Simulation summary

formula  system  method  total magnetic moment per atom [μ_B/atom]
L21 CrCo2Si (110)  5.9 Å slab  PBEsol  0.6